Computed values

Compound  Space group  Theory  Energy of formation [eV per atom]
Zr3CP  Cmcm, no. 63  DFT (r2SCAN)  -1.21
TaW2Ru  Fm-3m, no. 225  WC  0.11